DFT results

PET-MAD-S 1.6+D3(BJ) (machine-learned potential) gives Al2TeSe (P63mc) a C44 of 8.22 GPa and a Poisson's ratio from the Hill-averaged bulk and shear moduli of 0.238.

SevenNet-l3i5 (machine-learned potential) gives Co4PtAl5 (P4/mmm) (remark: without LO-TO splitting) a top zone-centre optical mode of 370 cm-1.

r2SCAN+SOC predicts that La4SnAsTe2 (P2/m) has a heat of formation of -1.67 eV atom⁻¹.

WC gives BaLiBi (P6_3/mmc) a lowest Γ-point phonon frequency excluding acoustic modes (imaginary reported as negative) of 53.52 cm-1.

DFT (PBEsol) predicts that TaNb2Co8Al (R3m) (uniaxial [0001] strain of +1%, laterally clamped) has an electronic density of states near the Fermi level (within about 0.4 eV) of 1.350 states/eV per atom, a spin polarization near the Fermi level of -1.79 %, a highest spin moment of any atom of 0.049 μ_B, a strain energy per atom of 1.447 meV per atom and a uniaxial stress (tension positive) of 4.079 GPa.

HSE12 predicts that C6H3F3 (C2/c) (at 3 GPa) (remark: doubtful) has a directional harmonic mean hole mass ⟨1/mh*⟩⁻¹ of 4.583 m0.

HSE12s gives Ti3Sn (Pm-3m) a volume of 17.8 A^3/atom.

HISS gives ordered Hf0.25Zr0.25Ti0.5SSe (C2/m) (at 1 GPa) a calculated minimum direct energy gap of 0.750 eV.

DFT (r2SCAN) predicts that ordered Ga0.5Al0.5Bi (Pmm2) (under biaxial strain of +1.5% in the (001) plane) has a mean biaxial stress (tension positive) of 0.986 GPa.

DFT (r2SCAN) predicts that CaLiBi (P4/nmm) has a directional harmonic mean hole mass ⟨1/mh*⟩⁻¹ of 0.212 m0.

DFT-LDA predicts that Pd2Cu7Sn3 (P3m1) has an electronic density of states near the Fermi level (within about 0.4 eV) of 0.262 states/eV per atom.

DFT (r2SCAN) predicts that ordered Ca2AsCl0.5I0.5 (R3m) (20% unlike-species pairs, R3m ordering) has a volume of 29.6 A^3/atom.

BLYP predicts that Ir2CoZn (C2/m) (spins parallel) has a calculated bandgap of 0.00 eV.

PET-OMat-S (machine-learned potential) gives Co3CuNi4 (Cm) (remark: without LO-TO splitting) a top zone-centre optical mode of 289 cm-1.

DFT-LDA gives PdPtSe2O6 (P-1) a directional harmonic mean hole mass ⟨1/mh*⟩⁻¹ of 2.499 m0.

Hartree-Fock gives EuCuSH (P4/nmm) a highest spin moment of any atom of 6.810 μ_B.